Computed values

DFT (r2SCAN) predicts that BiPd₄As (space group P2₁/m, no. 11) has an average Bader volume per Pd atom of 17.0 Å3, an average Bader volume per Bi atom of 21.9 Å3 and an average Bader volume per As atom of 14.4 Å3.

DFT (r2SCAN) gives Pt₃NiV₂ (space group Pmm2, no. 25) a ρ × λ (worst axis) of 38.4 ×10⁻¹⁶ Ω m².

r²SCAN+U+rVV10 gives KTlFe2I8 (space group C2/m) a net spin moment of 0.00 Bohr magnetons per atom.

r²SCAN+U+rVV10 gives Ti₂HgBr₆ (space group C2/m, no. 12) a ΔHf of -1.19 eV/atom.

DFT (r2SCAN) gives CuPdBaSi (space group R3m, no. 160) an orbital-resolved DOS at EF for Ba 5d (eV⁻¹ per Ba atom) of 0.42, an orbital-resolved DOS at EF for Pd 4d (eV⁻¹ per Pd atom) of 0.24, an orbital-resolved DOS at EF for Cu 3d (eV⁻¹ per Cu atom) of 0.13 and an orbital-resolved DOS at EF for Si 3p (eV⁻¹ per Si atom) of 0.53.

DFT (r2SCAN) predicts that SnRhAuSe₃ (space group Cmcm, no. 63) has an imaginary part of the dielectric constant due to interband transitions at 3 eV of 14 and an imaginary part of the dielectric constant due to interband transitions at 5 eV of 6.9.

r²SCAN+U+rVV10 gives K2AgFeCl6 (space group P21/c) an n-type DOS effective mass of 3.0 mₑ, a conduction-band effective DOS at 300 K of 1.3e+20 cm⁻³, an energy distance to the next-lowest conduction band with the same spin orientation of 0.11 eV, a mh of 1.0 mₑ, a valence-band density-of-states effective mass of 2.0 mₑ and a 300 K effective density of valence-band states NV of 7.1e+19 cm⁻³.

r²SCAN+U predicts that FeBiSr₂O₅ (space group Cmc2₁, no. 36) has a theoretical density of 6.12 g/cm3.

DFT (r2SCAN) predicts that Pt₄Mg (space group I4/m, no. 87) has an imaginary part of the dielectric constant due to interband transitions at 3 eV of 14 and an imaginary part of the dielectric constant due to interband transitions at 5 eV of 5.2.

DFT (r2SCAN) gives Hf6MnRu5 (space group Immm) a net spin moment of 0.00 Bohr magnetons per atom.

DFT (r2SCAN) gives CuRh₂La₂Ge₃ (space group Amm2, no. 38) a plasma energy of 3.26 eV, an rms band velocity at the Fermi level of 3.63 ×10⁵ m/s, a ρλ of 20.4 ×10⁻¹⁶ Ω m², a minimum plasma frequency of 2.48 eV, a largest principal value of ωp of 4.08 eV and a ρ0λ along the best axis of 16.4 ×10⁻¹⁶ Ω m².

DFT (r2SCAN) gives SnCo₄Ti₃ (space group P4/mmm, no. 123) a volume scaling exponent of the magnetic moment of 1.75 and an inverse volume compressibility of 165 GPa.

DFT (r2SCAN) predicts that ZnCuPtMg (space group I-4m2, no. 119) has a Vzz(Mg) of -0.59 ×10²¹ V/m², an EFG asymmetry (Mg) of 0.00, a modulus of the magnesium nuclear quadrupole coupling e²Qq/h of 2.82 MHz, a highest nuclear quadrupole resonance frequency of magnesium of 0.846 MHz, a Vzz(Cu) of 3.84 ×10²¹ V/m² and an EFG asymmetry (Cu) of 0.00.

GW (G0W0@r²SCAN) predicts that BiKO₂ (space group C2/c, no. 15) has a calculated VBM–CBM gap of 3.44 eV.

r²SCAN+U shifted to the HSE06 gap gives FeRb₂SbF₆ (space group I4/mmm, no. 139) a refractive index at 589 nm (E ⊥ c) of 1.72 and a real part of the refractive index for E ∥ c at 589 nm of 1.70.

DFT (r2SCAN) gives RuFeHf₂ (space group P4/mmm, no. 123) a 400–700 nm absorption cross section per volume of a sphere in water in the small-particle limit of 10 μm²/μm³ and a 700–1350 nm absorption cross section per volume of a sphere in water in the small-particle limit of 4.9 μm²/μm³.